Simulation summary

Calculations on Rb4Ir4Pt4Ge3SiAs4 (space group P4mm) with DFT-r2SCAN yield a density of 8.71 g/cm³.